First-principles data

CaPd₂Si₂ (No. 139), r2SCAN lattice parameters and atomic positions by r2SCAN+SOC -> product ρλ of resistivity and mean free path (constant mean free path, along a) 10.9 ×10⁻¹⁶ Ω m², product ρλ of resistivity and mean free path (constant mean free path, along c) 11.8 ×10⁻¹⁶ Ω m², product ρλ of resistivity and mean free path (constant mean free path, from the conductivity's mean over directions) 11.2 ×10⁻¹⁶ Ω m²
tetragonal dichromium boride, r2SCAN lattice parameters and atomic positions by DFT-HSE06 (remark: the lattice has imaginary phonons at 295 K in one or more functionals) -> product ρλ of resistivity and mean free path (constant mean free path, along a) 19.4 ×10⁻¹⁶ Ω m², product ρλ of resistivity and mean free path (constant mean free path, along c) 6.36 ×10⁻¹⁶ Ω m², product ρλ of resistivity and mean free path (constant mean free path, from the conductivity's mean over directions) 11.5 ×10⁻¹⁶ Ω m²